Computed values

W substituting for Al at the Σ3 (112)[1-10] symmetric tilt grain boundary in L12 Al3Sc, substituting on the most open Al site, one solute atom per 1.64 nm²
functional: DFT (r2SCAN)
remark: not checked against measurements
segregation energy from substitutional solution in the Al₃Sc bulk (negative when the solute is bound): 0.45 eV